| crystal | case | method | sum of net atomic Bader charges over the adsorbate [e] | adsorption-induced work function change [eV] | highest adsorbate normal-mode frequency (harmonic approximation) [cm⁻¹] |
|---|---|---|---|---|---|
| H2O2 adsorbed on Mo(110) precovered with 4.5 N(CH3)2 per nm² | 1.12 nm² cell | rev-vdW-DF2 | -0.09 | 0.09 | 3595 |